## diffusion of the pair of substitutional As and a vacancy on Si sites along the Σ3 (111)[1-10] symmetric tilt grain boundary in diamond-cubic Si, q = 0
r2SCAN results
remark: not checked against measurements
defect formation energy difference ΔEf (segregated minus in bulk Si, negative if bound): -0.12 eV